Computed values

Formula	System	Method	Remark	Result
a shorted capacitor of tetragonal (P4mm) PbTiO3 (001) between Pt(001) electrodes	21 cation planes thick, ending in PbO, fcc Pt strained to fit the film, abrupt single-domain model, planes counted from the interface that the polarization points away from	r2SCAN+rVV10	not checked against measurements	layer-resolved out-of-plane cation–anion polar shift (cation layer 7) 0.46 Å; layer-resolved out-of-plane cation–anion polar shift (cation layer 8) 0.33 Å; layer-resolved out-of-plane cation–anion polar shift (cation layer 9) 0.45 Å; layer-resolved out-of-plane cation–anion polar shift (cation layer 10) 0.33 Å; layer-resolved out-of-plane cation–anion polar shift (cation layer 11) 0.45 Å; layer-resolved out-of-plane cation–anion polar shift (cation layer 12) 0.33 Å
decomposition of adsorbed CH3NC(CH3)NCH to adsorbed CH3CNCH3 and adsorbed HCN on the Ru(10-11) surface	-	rev-vdW-DF2	not checked against measurements	reaction energy with each species adsorbed separately -0.47 eV
a-SiCN:H with 21 at.% H (modeled as Si46N32C26H28)	one HF molecule, at one cell's lowest site, centred 2.07 Å from the nearest atom of the undisturbed glass, closest contact H to N 1.44 Å	r2SCAN on r2SCAN+rVV10 geometries	not checked against measurements; the glass is a bond-switching model; for the intact gas, which may also react with the glass	binding energy of the dissolved species in the host (free gas as zero, negative if bound) -0.78 eV
amorphous Si3N4 with 4.3 NH2 and 4.3 NH per 100 Å² of surface	reaction Zr(NMe2)4 → ZrC8H24N4* (in which the surface's N-Si bond parts; Zr(NMe2)4 = tetrakis(dimethylamido)zirconium), 1.16 nm² cell	optB88-vdW//r2SCAN+rVV10	r2SCAN+rVV10 missed its lab check on barriers; its edge-sharing tetrahedra may be unusually reactive; one patch of a glass that a learned potential made; the slab has a lower form	surface reaction barrier starting from the adsorbed state 1.27 eV; apparent activation energy relative to the separated reactants -0.05 eV